First-principles data

At the r2SCAN+rVV10 level, ordered InSe0.5S0.5 in #31 shows a bulk modulus of 33 GPa. At the r2SCAN meta-GGA level, La2Pt6Si in #164 shows a bulk modulus of 158 GPa. At the r2SCAN+rVV10 level, CrSnSe3 in #148 shows a bulk modulus of 39 GPa. According to r2SCAN+rVV10, Bi16Ge16RuTe47 in #1 has a bulk modulus of 24 GPa. At the DFT-LDA level, Zr9W4B in P63/mmc shows a bulk modulus of 154 GPa. At the r2SCAN meta-GGA level, MnPd2Cu5 in Pbam shows a bulk modulus of 157 GPa. According to r2SCAN meta-GGA, Pr2Mo2C3 in P21/c has a bulk modulus of 152 GPa. At the r2SCAN meta-GGA level, Mg3Au in #194 shows a bulk modulus of 64 GPa. At the r2SCAN meta-GGA level, Rb24Pb7BiF48 in #1 shows a bulk modulus of 20 GPa. According to DFT (PBEsol), Sn3Te2Se in #164 has a bulk modulus of 50 GPa. According to r2SCAN+rVV10, antifluorite lithium selenide has a bulk modulus of 36 GPa. At the r2SCAN+U level, maricite-type sodium nickel phosphate shows a bulk modulus of 112 GPa. According to r2SCAN meta-GGA, Ti3Ni2Zn3 in P4/mmm has a bulk modulus of 127 GPa. At the DFT (PBEsol) level, V3S4 (trivanadium tetrasulfide) in #176 shows a bulk modulus of 100 GPa. According to DFT (PBEsol), ZrTi5C3 in #12 has a bulk modulus of 187 GPa. According to r2SCAN meta-GGA, TiV3O6 in #146 has a bulk modulus of 220 GPa.